Crystal & System & Functional & Remark & Result \\
\hline
clean (100) surface of TiN & F atom (bonded to B) of intact adsorbed BF3, adsorbed at an areal density of 0.86/nm² & r2SCAN ΔSCF on r2SCAN+rVV10 geometries & its lab check passed, but had no case like this & F 1s binding energy (referenced to the Fermi level, calibrated to one measured line) 686.98 eV \\
bare monoclinic ZrO2(-111) & F atom (bonded to 2 Zr of the surface) of reacted XeF2 (split into Xe (on Zr) and 2 × F (on Zr)), coverage 0.75 per nm² & r2SCAN ΔSCF on r2SCAN+rVV10 geometries & its lab check passed, but had no case like this; other products may be lower & F 1s binding energy (referenced to the vacuum level of the adsorbate-free surface, calibrated to one measured line) 689.90 eV \\
fully CH$_{3}$-functionalized Si(111), one CH$_{3}$ per top-layer atom & F atom (bonded to Si of the surface) of reacted BF3 (split into CH3BF2 (with CH3 from the slab, with no bond to the surface) and F (on Si)), adsorbed at an areal density of 0.87/nm² & r2SCAN ΔSCF on r2SCAN+rVV10 geometries & its lab check passed, but had no case like this; other products may be lower & F 1s binding energy (referenced to the vacuum level of the adsorbate-free surface, calibrated to one measured line) 689.65 eV \\
a-SiO$_{2}$/a-InGaZnO$_{4}$ stack & added F atom (bonded to 1 Zn at 1.92 Å and 1 In at 2.16 Å with an angle of 143°; 1.4 Å into the amorphous InGaZnO4 from the interface) at an O vacancy with added 2 F (charge 0; 1.3 Å into the amorphous InGaZnO4 from the interface) in a stack & PBEsol ΔSCF on HSE06 geometries & atoms' shifts narrowly missed their lab check; one small model of the interface & binding energy (BE) of fluorine 1s electrons referred to the top of the valence band of amorphous InGaZnO$_{4}$, calibrated using one measured line 683.06 eV \\
0.25 ML O(hcp)/Ru(0001)-(2×2) & F atom (bonded to W; one of 4 alike) of intact adsorbed WF6, adsorbed at an areal density of 0.99/nm² & RPBE ΔSCF on r2SCAN+rVV10 geometries & its lab check passed, but had no case like this; partly dissociated, with a bond stretched by over 18%; a bond of the surface opens & F 1s binding energy (referenced to the Fermi level, calibrated to one measured line) 683.59 eV \\
TaN(100) (cubic, clean, distorted) & F atom (in C4F2; bonded to C; one of 2 alike) of reacted hexafluorobutadiene (split into C4F2 (on N and Ta) and 4 × F (on Ta)), adsorbed at an areal density of 0.65/nm² & PBEsol ΔSCF on r2SCAN+rVV10 geometries & its lab check passed, but had no case like this; the thin slab distorts; the surface is metastable, as it has a lower form; the slab is probably too thin, so it may be 0.4 eV off; other products may be lower & F 1s binding energy (referenced to the Fermi level, calibrated to one measured line) 686.46 eV \\
GaN(10-10), with one F on each top Ga and one H on each top N & surface F atom (bonded to Ga; accepting an H bond from N; level with the surface's top heavy atom; one of 6 alike) & PBEsol ΔSCF on r2SCAN+rVV10 geometries & its lab check passed, but had no case like this & vacuum-referenced F 1s core-level binding energy calibrated against one experimental peak 690.45 eV \\
F-terminated m-HfO$_{2}$($\bar{1}$11) (18.3 F nm⁻²) & surface F atom (bonded to Hf; 0.5 Å below the adsorbate-free surface's top heavy atom) beside intact adsorbed HCOOH, adsorbed at an areal density of 0.76/nm² & r2SCAN ΔSCF on r2SCAN+rVV10 geometries & its lab check passed, but had no case like this; the surface is metastable, as it has a lower form; a bond of the surface opens & F 1s binding energy (referenced to the vacuum level of the adsorbate-free surface, calibrated to one measured line) 691.15 eV \\
clean (110) surface of RuAl & F atom (in F3S; bonded to S; one of 3 alike) of reacted SF6 (split into F3S (on Ru), 2 × F (on Al and Ru) and F (on Al)), adsorbed at an areal density of 1.00/nm² & PBEsol ΔSCF on r2SCAN+rVV10 geometries & its lab check passed, but had no case like this; other products may be lower & F 1s binding energy (referenced to the Fermi level, calibrated to one measured line) 685.94 eV \\
amorphous SiO2 with 4.1 OH per nm² & F atom (in F5W; bonded to W; one of 5 alike) of reacted WF6 (split into F5W (on O) and F (on Si)), coverage 0.69 per nm² & HSE06 ΔSCF on r2SCAN+rVV10 geometries & its lab check passed, but had no case like this; one small patch, and a learned potential made the glass; the surface is metastable, as it has a lower form; other products may be lower; less sure, as electrons probably drifted into a level that the hole pulls down & F 1s binding energy (referenced to the vacuum level of the adsorbate-free surface, calibrated to one measured line) 692.21 eV \\
hydroxylated alpha-phase Al$_{2}$O$_{3}$ (0001) with 15.3 × 10¹⁴ bridging OH groups per cm² & F atom (in F4Mo; bonded to Mo; accepting an H bond from O; one of 4 alike) of the adsorbed product of the step O-H* + O-MoF5* → (O)2MoF4* + HF (earlier: MoF6 binds at O-H and loses F as HF), adsorbed at an areal density of 0.73/nm² & PBEsol ΔSCF on r2SCAN+rVV10 geometries & its lab check passed, but had no case like this; the product may have lower forms & F 1s binding energy (referenced to the vacuum level of the adsorbate-free surface, calibrated to one measured line) 688.23 eV \\
bare NiSi(010), in the setting Pnma, whose b is the shortest axis & F atom (bonded to Si of the surface) of reacted CF3 (split into CF2 (on Si) and F (on Si)), coverage 0.89 per nm² & PBEsol ΔSCF on r2SCAN+rVV10 geometries & its lab check passed, but had no case like this; the thin slab distorts; the surface is metastable, as it has a lower form; other products may be lower & F 1s binding energy (referenced to the Fermi level, calibrated to one measured line) 684.94 eV \\
bare Cu(111) & F atom (bonded to Hf, and to Cu of the surface; one of 2 alike) of intact adsorbed HfF4, coverage 1.14 per nm² & PBEsol ΔSCF on r2SCAN+rVV10 geometries & its lab check passed, but had no case like this & F 1s binding energy (referenced to the Fermi level, calibrated to one measured line) 684.15 eV \\
pristine Mo(110) & F atom (bonded to 3 Mo of the surface; one of 6 alike) of reacted SF6 (split into S (on Mo) and 6 × F (on Mo)), adsorbed at an areal density of 0.89/nm² & RPBE ΔSCF on r2SCAN+rVV10 geometries & its lab check passed, but had no case like this; other products may be lower & F 1s binding energy (referenced to the Fermi level, calibrated to one measured line) 684.60 eV \\
pristine (001) facet of C54-type TiSi$_{2}$ & F atom (in C4F3; bonded to C; one of 3 alike) of reacted hexafluorobutadiene (split into C4F3 (on Si and Ti) and 3 × F (on Ti)), adsorbed at an areal density of 0.64/nm² & RPBE ΔSCF on r2SCAN+rVV10 geometries & its lab check passed, but had no case like this; the thin slab distorts; the surface is metastable, as it has a lower form; other products may be lower & F 1s binding energy (referenced to the Fermi level, calibrated to one measured line) 686.13 eV \\
Si$_{0.5}$Ge$_{0.5}$(100)-(2×1) slab whose dimer atoms each carry one H & F atom (bonded to Si of the surface; one of 2 alike) of reacted F2 (split into 2 × F (on Si)), adsorbed at an areal density of 0.82/nm² & r2SCAN ΔSCF on r2SCAN+rVV10 geometries & one random arrangement of the alloy; other products may be lower & F 1s binding energy (referenced to the vacuum level of the adsorbate-free surface, calibrated to one measured line) 690.72 eV \\
clean (10$\bar{1}$0) surface of AlN & F atom (in F3Si; bonded to Si; one of 2 alike) of reacted SiF4 (split into F3Si (on Al and N) and F (on Al)), adsorbed at an areal density of 1.08/nm² & r2SCAN ΔSCF on r2SCAN+rVV10 geometries & its lab check passed, but had no case like this; other products may be lower & F 1s binding energy (referenced to the vacuum level of the adsorbate-free surface, calibrated to one measured line) 692.14 eV \\
bare Co(0001) & F atom (bonded to 3 Co of the surface; one of 2 alike) of reacted SF6 (split into F4S (on Co) and 2 × F (on Co)), coverage 1.19 per nm² & PBEsol ΔSCF on r2SCAN+rVV10 geometries & its lab check passed, but had no case like this; other products may be lower & F 1s binding energy (referenced to the Fermi level, calibrated to one measured line) 683.87 eV \\
pristine Rh(111) & F atom (bonded to 2 Rh of the surface) of reacted NF3 (split into N (on Rh) and 3 × F (on Rh)), adsorbed at an areal density of 1.01/nm² & RPBE ΔSCF on r2SCAN+rVV10 geometries & its lab check passed, but had no case like this; other products may be lower & F 1s binding energy (referenced to the Fermi level, calibrated to one measured line) 682.48 eV \\
Si-terminated bare CoSi$_{2}$(111) surface (outermost trilayer Si-Co-Si) & F atom (in F4Mo; bonded to Mo, and to Si of the surface) of reacted MoF6 (split into F4Mo (on Co and Si) and 2 × F (on Si)), adsorbed at an areal density of 0.91/nm² & RPBE ΔSCF on r2SCAN+rVV10 geometries & its lab check passed, but had no case like this; other products may be lower & F 1s binding energy (referenced to the Fermi level, calibrated to one measured line) 685.51 eV \\
β-Si$_{3}$N$_{4}$(0001) slab terminated by 6.0 NH$_{2}$ and 6.0 NH per square nanometer of surface & F atom (bonded to Si; F-Si 1.65 Å; one of 2 alike) of intact adsorbed SiF4, adsorbed at an areal density of 0.67/nm² & HSE06 ΔSCF on r2SCAN+rVV10 geometries & its lab check passed, but had no case like this & F 1s binding energy (referenced to the vacuum level of the adsorbate-free surface, calibrated to one measured line) 689.43 eV \\